Computed values

Within PBEsol, ordered TiPtNiIn0.5Al0.5 [P-4m2] (+1% [001] uniaxial strain) (remark: without LO-TO splitting) is found to have a top zone-centre optical mode of 331 cm⁻¹.